First-principles data

| Compound | Space group | System | Method | Remark | Surface energy [J/m2] |
|---|---|---|---|---|---|
| NbAu2Zn3 (101) surface | P4/mmm | film 11.1 angstroms in thickness | HISS | doubtful: it includes the strain energy of another functional's geometry | 1.41 |
| TaRh2Ni | I4/mmm | (100) surface, 7.7 Å film | DFT (LDA) | doubtful: it includes the strain energy of another functional's geometry | 2.87 |
| Ba5Sr2 (11-20) surface | R-3m | film 6.8 angstroms in thickness | DFT (PBEsol) | - | 0.36 |
| Heusler ScPd2Al (110) surface | Fm-3m | film 4.5 angstroms in thickness | DFT (PBEsol) | - | 1.37 |